We ran LAK on r2SCAN geometries on a Ga atom (neighbours O at 1.85, 1.87, 1.96 and 2.11 Å; H at 1.61 Å; nearest metal Ga at 2.72 Å; 1.61 Å from the defect) at interstitial H (charge -1; as H on metal; nearest metals Ga at 1.6 Å, Ga at 1.8 Å, Ga at 2.6 Å, Zn at 2.7 Å and Zn at 3.4 Å) in a-InGaZnO₄ (low density, 5.24 g/cc) (remark: such values missed their lab check; a learned potential made the glass; usually not the lowest form at this charge) and found that its ⁷¹Ga quadrupolar coupling constant C_Q is -22.6 MHz and its asymmetry η_Q of the quadrupole coupling tensor is 0.20.